{"compound": "orthorhombic Fe5Ag3PtNi", "space_group": "Pmm2", "method": "PET-OMat-S (machine-learned potential)", "isotropic shear modulus μ (Hill approximation) [GPa]": 30.98, "modulus of elasticity (Hill average) [GPa]": 85.41, "maximum zone-centre vibrational frequency of the computational cell [cm⁻¹]": 249.3, "νH": 0.379, "longitudinal wave velocity of the polycrystalline aggregate [km/s]": 3.957, "speed of sound (shear waves, polycrystal) [km/s]": 1.749}